First-principles data

* Hf4N4At3Br in Fmm2, orthorhombic: r²SCAN+SOC (remark: doubtful: it includes the strain energy of another functional's geometry) formation energy -1.58 eV per atom
* NbReMo2Se8 in Pmm2, orthorhombic: rVV10 (remark: without LO-TO splitting) highest zone-center phonon frequency 310 cm⁻¹